Calculated properties

1. AlN(0001), with NH2 on three in four of the top Al atoms and NH3 on the rest, F atom (no bond to the surface; accepting 3 H bonds from N) of reacted XeF2 (split into Xe (with no bond to the surface), F (with no bond to the surface) and F (on Al)), coverage 1.00 per nm²: PBEsol ΔSCF on r2SCAN+rVV10 geometries (remark: its lab check passed, but had no case like this; the slab has an unscreened polarization field; the slab's own field lowers the top's lines by roughly 0.55 eV against the substrate's; other products may be lower) core-level F 1s binding energy (from the vacuum level of the adsorbate-free surface, calibrated to one measured line) 686.35 eV
2. Al_Ga-H complex near the a-HfO2/a-InGaZnO4 interface, 1.0 angstroms inside the InGaZnO4 (amorphous) from interface 1: r2SCAN meta-GGA (remark: one site in one model; not checked against measurements) binding energy (positive if bound) relative to interstitial H 5.8 Å into the amorphous InGaZnO4 (Fermi level at the VBM of amorphous InGaZnO4) 0.42 eV, binding energy (positive if bound) relative to interstitial H 5.8 Å into the amorphous InGaZnO4 (Fermi level at mid-gap of amorphous InGaZnO4) 0.42 eV, binding energy (positive if bound) relative to interstitial H 5.8 Å into the amorphous InGaZnO4 (Fermi level at the CBM of amorphous InGaZnO4) 0.42 eV
3. antipolar orthorhombic (Pbca) HfO2 with Lu on 6.25% of the cation sites and Ta on 6.25% of the cation sites, stress-free, one quasi-random Hf28Lu2Ta2O64 cell: DFT (PBEsol) (remark: not checked against measurements) shortest edge of the pseudocubic cell 4.995 Å, middle edge of the pseudocubic cell 5.051 Å, longest edge of the pseudocubic cell 5.219 Å
4. Si (space group Fd-3m), cleavage fracture along a (111) sheet of He_i defects, 1.95 He atoms/nm² (1 per 4 primitive surface cells), charge-neutral supercell, cleaved between atomic layers 2.36 Å apart: r2SCAN meta-GGA (remark: on a k-mesh that may miss the band edges) calculated band gap (at a rigid opening of 0.25 Å) 0.81 eV, calculated band gap (at a rigid opening of 0.45 Å) 0.76 eV, calculated band gap (at a rigid opening of 0.61 Å) 0.67 eV, calculated band gap (at a rigid opening of 0.65 Å) 0.64 eV, calculated band gap (at a rigid opening of 0.9 Å) 0.45 eV, calculated band gap (at a rigid opening of 1.4 Å) 0.19 eV
5. H diffusing outward at the Si-terminated (112) surface of MoSi2 (tetragonal), H_sub → H_ads between lowest-energy sites, starting depth ≤ 2.15 Å, weakest-bound of 8 adatoms per cell (9.7 nm⁻²), the rest coadsorbed: RPBE on rescaled rev-vdW-DF2 geometries (remark: not checked against measurements) overall barrier (without zero-point energy) 0.40 eV
6. bare CaO(100), top Ca atom (originally bonded to 5 O) carrying 1 acac (the surface has 1 H on its O atoms), 1.37 nm² cell: r2SCAN+rVV10 Bader charge of the Ca atom 1.56 e, total Bader charge of the ligands -0.91 e, outward displacement of the Ca atom 0.11 Å, length of the Ca atom's shortest bond to the surface 2.32 Å, number of the Ca atom's remaining bonds to the surface 5
7. bare Co(0001), reaction Ru(tmm)(CO)3 → Ru(tmm)(CO)2* + CO* (Ru(tmm)(CO)3 = tricarbonyl(trimethylenemethane)ruthenium) at a full inhibitor layer of aniline (bound by aniline → C6H6N* + ½ H2; 2.0 per nm²), 1.47 nm² cell: rev-vdW-DF2//r2SCAN+rVV10 (remark: not checked against measurements; the inhibitors move aside, over an unknown barrier) reaction energy (from the separated reactants to the adsorbed products) -1.97 eV
8. B1 MgO, Os_{Mg} defect, energetically preferred configuration in each charge state: DD-r2SCAN (remark: the supercell may bias an open shell's anisotropy; not checked against measurements) slope of the formation energy with tensile biaxial strain in the (001) plane (charge +1, Fermi level at the valence band top, minimum over orientations) -50 meV/%, slope of the formation energy with tensile biaxial strain in the (001) plane (charge +1, Fermi level at the valence band top, maximum over orientations) -25 meV/%, slope of the formation energy with tensile strain under uniaxial stress along [110] (charge +1, Fermi level at the valence band top, minimum over orientations) -23 meV/%, slope of the formation energy with tensile strain under uniaxial stress along [110] (charge +1, Fermi level at the valence band top, maximum over orientations) -12 meV/%
9. O* on clean Rh(111), 1.01 adsorbates per nm²: r2SCAN+rVV10 (remark: this method missed its lab check) adsorption energy (negative if bound) -5.07 eV, adsorption energy (against half a free O2 molecule) -2.24 eV
10. rutile SnO2 (space group P42/mnm), Ga_{Sn} defect, -1 charge state, 1 × 10²⁰ defects per cm³, excluding scattering by free carriers, isotropic average: PBEsol (partly with r2SCAN force constants) + T-matrix and Boltzmann transport (remark: the same calculation in r2SCAN missed its lab check on dopants that give free carriers; the defect's scattering is probably a little low) lattice thermal conductivity at 300 K (free paths limited by boundaries to 20 nm) 10.3 W/(m K), lattice thermal conductivity at 300 K (free paths limited by boundaries to 100 nm) 19.0 W/(m K), lattice thermal conductivity at 300 K (free paths limited by boundaries to 1000 nm) 28.9 W/(m K)
11. zinc-blende BAs, V_{B} defect, μ_tot(q = 0) = 3 μB, μ_tot(q = -1) = 2 μB: HSE06 hybrid DFT (remark: the spin is unsure) mass-weighted displacement ΔQ between the charge states (0/-1) 1.79 amu^½ Å, largest displacement of an atom between the charge states (0/-1) 0.09 Å
12. (2,4-dimethylpentadienyl)(ethylcyclopentadienyl)ruthenium adsorbed on TiN(111), with a full layer of O in the places of the next N, molecular adsorption, coverage 1.08 nm⁻²: vdW-DF2 (remark: not checked against measurements; an idealized termination; a bond of the surface opens) adsorption energy (negative if bound) -1.72 eV
13. 4H-SiC (space group P63mc), Ni on C's site, 4H polytype, quasi-cubic (k) C site, charge +2, Ni relaxed off the site, like an interstitial beside a vacancy, no free-carrier scattering, 1e20 defects/cm³, averaged over directions: PBEsol (partly with r2SCAN force constants) + T-matrix and Boltzmann transport (remark: the same calculation in r2SCAN missed its lab check on dopants that give free carriers; from a small supercell, whose images affect the defect strongly) lattice thermal conductivity at 300 K (with only the defect's mass change) 221 W/(m K)
14. the bcc W(110) / about 10 Å of melt-quenched Ti3SiN4 / bcc W(110) junction, the lowest in energy of 3 small samples, listed from the bottom up, close-packed rows parallel: r2SCAN + Landauer transport (remark: this method missed its lab check on sharp joins of pure metals; a learned potential made the glass) specific resistance 8.11 fΩ m², mean electron reflection probability 86.7 %, Landauer conductance per area 0.1069 ×10¹⁵ S/m²
15. antipolar Pbca phase of Hf0.5Zr0.5O2 with Sc substituted on 6.25% of the cation sites and 1.56% of the O sites vacant for charge compensation, in-plane lattice fixed to the polar phase's (001) plane at -3% biaxial strain, most stable orientation of this phase, one Hf15Zr15Sc2O63 special quasirandom structure: HSE06 on r2SCAN+rVV10 geometries (remark: not checked against measurements) energy relative to the polar Pca21 film -83.7 meV per formula unit
16. bare Cu(111), Ge atom (in Ge2H5; bonded to 2 H and Ge, and to 3 Cu of the surface) of reacted Ge2H6 (split into Ge2H5 (on Cu) and H (on Cu)), coverage 1.14 per nm²: RPBE ΔSCF on r2SCAN+rVV10 geometries (remark: its lab check passed, but had no case like this; a 3p hole stands in for the 3d one; other products may be lower) core-level Ge 3d5/2 binding energy (from the Fermi level, calibrated to one measured line) 29.43 eV